DFT results

C4Nb5Ta2Ti (P3m1, #156), tungsten replacing titanium, 1 of 4 replaced; DFT-PBEsol; substitutional energy: 0.22 eV
Ag2CdGeSeTe3 (Cm, #8), (010) face, film thickness 13.3 Å; DFT-r2SCAN; electron affinity χ: 4.64 eV
AsS2Sb3Sn4Te8 (Cm, #8); r2SCAN+rVV10 (remark: doubtful: it includes the strain energy of another functional's geometry); heat of formation: -0.21 eV per atom
Mn2O8Sn3 (C2/m, #12); DFT-HSE06; calculated maximum gap around the Fermi energy: 1.928 eV; calculated gap between the highest occupied and lowest unoccupied levels: 1.928 eV; largest local spin magnetic moment μ_spin: 4.340 μ_B
NaLi2Sc6Nb3N12 (Fmm2); DFT-HSE06; heat of formation: -1.51 eV per atom
ordered Cd0.375Zn0.625S0.625Se0.375 (Pm, #6), bismuth replacing selenium (next to 3 Cd and 1 Zn), 1 of 6 replaced; MACE-MPA-0 (machine-learned potential); substitutional energy: 2.27 eV
C7NbZr6 (R-3m, #166), hafnium replacing zirconium (site 1 of 3), 1 of 18 replaced; rev-vdW-DF2; N(E) within ~0.4 eV of EF: 0.216 states/eV per atom
Au3La3Sb4 (I-43d, #220), phosphorus replacing antimony, 1 of 16 replaced; DFT-HSE06; substitutional energy: 0.65 eV